First-principles data

Ni4Pd in Immm, #71 by r²SCAN (remark: metallic, and in good metals electrons carry most of the heat) -> bulk over shear modulus 2.32, longitudinal sound speed 5.75 km/s, transverse sound speed 3.01 km/s, mean sound speed 3.36 km/s, Debye temperature 443 K, minimum lattice thermal conductivity 1.3 W/(m K)
RbIO2F2 (rubidium difluoroiodate) in Pca2_1, #29 by r²SCAN -> bulk over shear modulus 2.47, longitudinal sound speed 2.84 km/s, transverse sound speed 1.46 km/s, mean sound speed 1.63 km/s, Debye temperature 182 K, minimum lattice thermal conductivity 0.45 W/(m K)
YbPdAl2 in Cmcm, #63 by r²SCAN (remark: metallic, and in good metals electrons carry most of the heat) -> bulk over shear modulus 2.03, longitudinal sound speed 4.19 km/s, transverse sound speed 2.28 km/s, mean sound speed 2.55 km/s, Debye temperature 284 K, minimum lattice thermal conductivity 0.68 W/(m K)
Sr3Pt4Si4 in Immm, #71 by r²SCAN (remark: metallic, and in good metals electrons carry most of the heat) -> bulk over shear modulus 2.46, longitudinal sound speed 4.32 km/s, transverse sound speed 2.22 km/s, mean sound speed 2.48 km/s, Debye temperature 269 K, minimum lattice thermal conductivity 0.65 W/(m K)
beta-potassium silanide by r²SCAN -> bulk over shear modulus 1.41, longitudinal sound speed 4.25 km/s, transverse sound speed 2.56 km/s, mean sound speed 2.83 km/s, Debye temperature 335 K, minimum lattice thermal conductivity 0.82 W/(m K)
Sc3NiRh in P2_1/m, #11 by r²SCAN (remark: metallic, and in good metals electrons carry most of the heat) -> bulk over shear modulus 5.42, longitudinal sound speed 4.71 km/s, transverse sound speed 1.81 km/s, mean sound speed 2.05 km/s, Debye temperature 231 K, minimum lattice thermal conductivity 0.66 W/(m K)
Sr2FeScO5 in Cmc2_1, #36 by r2SCAN+U -> bulk over shear modulus 1.78, longitudinal sound speed 6.27 km/s, transverse sound speed 3.56 km/s, mean sound speed 3.95 km/s, Debye temperature 496 K, minimum lattice thermal conductivity 1.3 W/(m K)
Sr6AlSb2 in P-62m by r2SCAN+rVV10 (remark: metallic, and in good metals electrons carry most of the heat) -> bulk over shear modulus 1.91, longitudinal sound speed 3.55 km/s, transverse sound speed 1.97 km/s, mean sound speed 2.20 km/s, Debye temperature 196 K, minimum lattice thermal conductivity 0.37 W/(m K)